Compound	Theory	Adatom–Cu bond length (shortest) at the most stable site [Å]	Δz from the clean surface's topmost atom, at the most stable binding site [Å]	Atoms-in-molecules (AIM) charge at the lowest-energy site [e]	Magnitude of the Hirshfeld atomic spin population N↑ − N↓ of the adatom at the minimum-energy site [Bohr magnetons]	Energy in the hcp hollow less that in the fcc hollow [eV]
a single Co adatom on Cu(111) under 3% of biaxial tension	r2SCAN+rVV10	2.37	1.78	0.18	2.14	0.007